amorphous InGaZnO4, O atom (bonded to 1 In and 3 Zn at 1.98 to 2.21 Å), defect-free, quenched sample 5
functional: HSE06 on r2SCAN geometries
remark: such values missed their lab check; a learned potential made the glass
¹⁷O NMR quadrupolar coupling parameter C_Q: 4.27 MHz

bare monoclinic HfO2(-111), top Hf atom (originally bonded to 6 O) carrying 2 acnac (the surface has 2 H on its O atoms; acnac = 4-iminopent-2-en-2-olate), 1.31 nm² cell
functional: r2SCAN+rVV10
remark: a state may be metastable
QTAIM charge of the Hf atom: 2.76 e
total ligand charge from Bader analysis: -1.38 e
Hf atom outward displacement: 0.04 Å
shortest bond distance from the Hf atom to the surface: 2.05 Å
CN of Hf to the surface (remaining bonds, excluding ligands): 5

a-SiO₂ with 4.1 surface OH sites per nm², band of the bend of OH bonded to Si (mixed with the Si-O stretch of OH bonded to Si; motion of the slab's own bonds; the lower in wavenumber of 2 such; one mode per cell) at the reacting site before the step O-H* + Si(nPr)Cl3 → O-Si(nPr)Cl2* + HCl, 1.5 nm² cell
functional: r2SCAN+rVV10
remark: one small patch, and a learned potential made the glass; less sure, as it couples to atoms that were held
band composition (share of the assigned motion): 62 %

alpha-Ge, pair made of an interstitial O atom and an interstitial H atom, at the measured lattice, charge +1, C2 symmetry, local vibrational mode: the 3rd highest of 5
functional: RPBE
harmonic wavenumber for a supercell of 64 lattice sites with single-k-point sampling: 593 1/cm

an O vacancy near the interface of amorphous HfO2 on amorphous In3GaZn2O8, 6.4 Å into the amorphous In3GaZn2O8 from interface 1, total charge +2, reaction: H in the O vacancy + H on a nearby anion → the vacancy + H2
functional: r2SCAN + harmonic transition-state theory
remark: one path at one site in one model; an end point may not be fully relaxed; the reactants have a lower arrangement; only H's modes are counted; no tunnelling; not checked against measurements
forward H/D kinetic isotope effect at 125 °C: 3.3
forward H/D kinetic isotope effect at 400 °C: 2.2

clean Ru(0001), surface Ru atom (bonded to H and 9 Ru, and to Si of the adsorbate; 0.1 Å above the adsorbate-free surface's top heavy atom; one of 6 alike) beside reacted trisilylamine (split into H6NSi3 (on Ru) and 3 × H (on Ru)), coverage 0.99 per nm²
functional: RPBE ΔSCF on r2SCAN+rVV10 geometries
remark: its lab check passed, but had no case like this; other products may be lower
EB(Ru 3d5/2) (EF = 0, calibrated to one experimental line): 279.66 eV
ΔBE(Ru 3d5/2) vs. the substrate peak: -0.33 eV

Si(111) surface with each topmost Si atom bonded to one F atom, etch step (*Si)SiF3 + HCl(g) → *SiH + SiClF3(g) (HCl breaking the last Si-Si back bond; once the site has reacted with 2 F2), 1.15 nm² cell
functional: r2SCAN+rVV10
remark: not checked against measurements; a better way to the gas may need less; an adsorbed atom starts beneath the surface; may include the relief of strain in an etched pit; other bonds change too; the product probably lies well above its usual form
desorption energy of the gas-phase product: 0.47 eV

gas-phase reaction MoO2I → MoOI + O
functional: r2SCAN+rVV10//PBE0-D3(BJ)
remark: not checked against measurements
reaction enthalpy at 298 K: 634.8 kJ/mol